Computed values

Bi4GeSe7 [P-3m1, trigonal]
functional: r²SCAN+rVV10
shear modulus G: 23 GPa
E-modulus: 56 GPa

samarium gallium garnet [Ia-3d, cubic]
functional: hybrid DFT (HSE06)
remark: 4f levels left out
computed bandgap energy: 5.1 eV

SrLa2WO7 [P2_1/c, monoclinic]
functional: r²SCAN+rVV10
V/N: 14 Å³ per atom

LaW4O12 [Im-3m]
functional: r²SCAN+U
remark: the magnetic order is undecided
magnetic moment per atom: 0.0 μB/atom

Zr4PtAl [I422, tetragonal], (100) surface plane
functional: DFT (r2SCAN)
E_surf: 1.9 J/m²

BiInO4 [Cmmm, orthorhombic], (010) surface plane
functional: DFT (r2SCAN)
ionisation energy: 7.8 eV

AgZn2InS4 [I-4, tetragonal]
functional: G₀W₀@r²SCAN (with r²SCAN's spin-orbit coupling added)
computed lowest direct G₀W₀ quasiparticle gap including SOC: 2.25 eV
computed direct QP gap minus fundamental QP gap (G_0W_0, SOC included): 0.00 eV

VFe3Si2 [P-3m1]
functional: DFT (r2SCAN)
V/N: 11 Å³ per atom

Ti11OsB24 [R-3m, rhombohedral], (01-12) surface plane
functional: DFT (r2SCAN)
E_vac − EF: 3.9 eV

TiNi6Ge [P4/mmm, tetragonal]
functional: DFT (r2SCAN)
bulk modulus K: 214 GPa

Mg2AsN3 [Cmc2_1, orthorhombic], Li_{i} defect
functional: the study of a defect (r²SCAN, against HSE06's band edges, with one trapped carrier's self-interaction removed)
formation energy of the defect with the Fermi level at mid-gap, under growth conditions that favour it: 1.55 eV
ΔEf of the interstitial (EF at mid-gap, μ of the pure element): 0.25 eV

Ca2SiSe4 [Pnma], (100) surface
functional: DFT (r2SCAN)
E_surf: 0.5 J/m²

La3Pt4Zn7 [Immm, orthorhombic]
functional: DFT (r2SCAN)
enthalpy of formation: -0.8 eV/atom

TiMo3As4 [Pm, monoclinic]
functional: DFT (r2SCAN)
shear modulus G: 86 GPa
E-modulus: 219 GPa

Er4Ni3Si [Pmm2, orthorhombic]
functional: DFT (r2SCAN)
mass per unit volume: 9.17 g/cm3
energy above the convex hull of competing phases: 30 meV/atom
density of states at the Fermi energy: 0.63 per eV per atom

Ag2CdSiTe4 [I-42m, tetragonal], (001) surface plane
functional: r²SCAN+rVV10
E_surf: 0.3 J/m²